First-principles data

Y3RuGa3Ge2 in P-62m
functional: PET-OMAD-S (machine-learned potential)
softest optical mode frequency at q = 0 (negative if unstable): 113.5 cm^-1

Pd$_{2}$Pt$_{6}$Si in Immm
functional: PET-MAD-S 1.6 (machine-learned potential)
E$_{form}$: -0.2 eV/atom

M'-lutetium tantalate in P2/c, Hf dopant on a Lu site (Hf$_\text{Lu}$), substitution level 1/4
functional: GGA-PBEsol
net spin magnetic moment per cell: 0.992 μ_B

MgAg$_{2}$TiSe$_{4}$(100) in I$\bar{4}$, 14.8 Å thin film
functional: GGA-PBEsol
surface energy γ: 0.3 J/m^2